First-principles data

## Sc-Au-Cu compound Sc3Au2Cu (space group P4/mmm), (110) slab, thickness t = 9.4 Å
PBEsol results
D(E) averaged from about 0.2 eV below to about 0.2 eV above E_F: 0.928 states/eV per atom

## SrPtSb (strontium platinum antimonide) (space group P-6m2), (11-20) slab, thickness t = 6.8 Å
LDA results
D(E) averaged from about 0.2 eV below to about 0.2 eV above E_F: 0.801 states/eV per atom

## orthorhombic Cu3Ge
r2SCAN results
D(E) averaged from about 0.2 eV below to about 0.2 eV above E_F: 0.267 states/eV per atom

## YFeGe (space group I4/mmm)
PBEsol results
D(E) averaged from about 0.2 eV below to about 0.2 eV above E_F: 0.493 states/eV per atom
spin polarization around the Fermi energy: -25.93 %
modulus of rigidity (Hill average): 59.74 GPa
Young's modulus (Voigt–Reuss–Hill average): 148.8 GPa
single-crystal elastic constant C11: 198.6 GPa
single-crystal elastic constant C12: 44.19 GPa

## Ta-In compound Ta4In (space group I4/m)
r2SCAN results
D(E) averaged from about 0.2 eV below to about 0.2 eV above E_F: 0.573 states/eV per atom

## Cu2GeS3 (space group Imm2)
N12 results
D(E) averaged from about 0.2 eV below to about 0.2 eV above E_F: 0.067 states/eV per atom

## GaSb (space group I-4m2), (100) surface, 10.9 Å film
r2SCAN results
D(E) averaged from about 0.2 eV below to about 0.2 eV above E_F: 0.334 states/eV per atom

## Sc2SbTe (11-20) (space group P6_3/mmc), thickness t = 10.2 Å
r2SCAN results
D(E) averaged from about 0.2 eV below to about 0.2 eV above E_F: 0.562 states/eV per atom